A (3 3 1)-oriented surface of antifluorite disodium telluride (Na termination above Te, from the bulk band edges) was studied in r²SCAN+rVV10, where its ionization potential (IP) equals 4.80 eV.
H_i in trirutile zinc tantalate (at the allowed chemical potentials that minimize its formation energy) was studied in r²SCAN with HSE06 band edges, where its defect formation energy at the valence band maximum (q = +1) equals -2.07 eV and its defect formation energy at the valence band maximum (q = -1) equals 6.18 eV.